crystal	space group	method	result
WP2O7	P21, No. 4	r²SCAN+U	average Bader volume per W atom 11.3 Å^3; average Bader volume per P atom 2.8 Å^3; average Bader volume per O atom 16.2 Å^3
SrNb2F11	Ibam	r2SCAN	average Bader volume per Sr atom 16.3 Å^3; average Bader volume per Nb atom 9.4 Å^3; average Bader volume per F atom 14.8 Å^3
MnCoAl12	Amm2	r2SCAN	average Bader volume per Mn atom 29.1 Å^3; average Bader volume per Co atom 30.1 Å^3; average Bader volume per Al atom 12.4 Å^3
TlSc2F7	Cmmm, No. 65	r2SCAN	average Bader volume per Tl atom 28.3 Å^3; average Bader volume per Sc atom 8.0 Å^3; average Bader volume per F atom 14.1 Å^3
Sr3CaY3Se8	R-3m, No. 166	r²SCAN+rVV10	average Bader volume per Sr atom 19.2 Å^3; average Bader volume per Ca atom 13.4 Å^3; average Bader volume per Y atom 15.6 Å^3; average Bader volume per Se atom 37.8 Å^3
SrPtGeSi	Cmcm, No. 63	r2SCAN	average Bader volume per Sr atom 18.1 Å^3; average Bader volume per Pt atom 25.9 Å^3; average Bader volume per Ge atom 25.8 Å^3; average Bader volume per Si atom 13.0 Å^3
Sc5Sb2	Cmcm, No. 63	r2SCAN	average Bader volume per Sc atom 16.5 Å^3; average Bader volume per Sb atom 40.0 Å^3
Na4La3AcSe8	R-3m, No. 166	r²SCAN+rVV10	average Bader volume per Na atom 10.0 Å^3; average Bader volume per La atom 22.1 Å^3; average Bader volume per Ac atom 25.2 Å^3; average Bader volume per Se atom 40.6 Å^3
K3OsO4(OH)2	P21/m, No. 11	r2SCAN	average Bader volume per K atom 19.7 Å^3; average Bader volume per Os atom 9.9 Å^3; average Bader volume per O atom 16.4 Å^3; average Bader volume per H atom 2.3 Å^3
K2PbTh2Te6	C2/m, No. 12	r²SCAN+rVV10	average Bader volume per K atom 22.9 Å^3; average Bader volume per Pb atom 28.0 Å^3; average Bader volume per Th atom 24.1 Å^3; average Bader volume per Te atom 51.9 Å^3
IrTe2	C2, No. 5	r²SCAN+rVV10	average Bader volume per Ir atom 20.1 Å^3; average Bader volume per Te atom 26.5 Å^3
Hf4WIn3	P4/mmm, No. 123	r2SCAN	average Bader volume per Hf atom 17.3 Å^3; average Bader volume per W atom 22.8 Å^3; average Bader volume per In atom 25.1 Å^3
RbCoF3	Cmcm	r²SCAN+U	average Bader volume per Rb atom 22.9 Å^3; average Bader volume per Co atom 9.0 Å^3; average Bader volume per F atom 13.7 Å^3
SnI2O6F2	P21	r²SCAN+rVV10	average Bader volume per Sn atom 9.6 Å^3; average Bader volume per I atom 15.2 Å^3; average Bader volume per O atom 15.2 Å^3; average Bader volume per F atom 13.9 Å^3
Sr2GaRuO6	C2/m, No. 12	r2SCAN	average Bader volume per Sr atom 15.3 Å^3; average Bader volume per Ga atom 6.7 Å^3; average Bader volume per Ru atom 9.5 Å^3; average Bader volume per O atom 12.0 Å^3
SrHfRh	P4/nmm, No. 129	r2SCAN	average Bader volume per Sr atom 24.5 Å^3; average Bader volume per Hf atom 17.3 Å^3; average Bader volume per Rh atom 40.8 Å^3